Calculated properties

BLYP run on LiO (space group P42/mmc), on the lattice of AgO finished: electronic DOS in a window of about ±0.2 eV centered on the Fermi energy = 1.429 states/eV per atom, mean carrier speed at the Fermi energy = 2.023 10⁵ m/s, directionally averaged bare plasma frequency = 3.834 eV, in-plane Drude plasma frequency = 2.689 eV, Drude plasma energy ħω_p along the c axis = 5.445 eV, directionally averaged resistivity–mean free path product = 10.00 10⁻¹⁶ Ω m²
EAM (force field) run on Co3Pt (space group Pm-3m) finished: atomic volume = 11.9 A^3/atom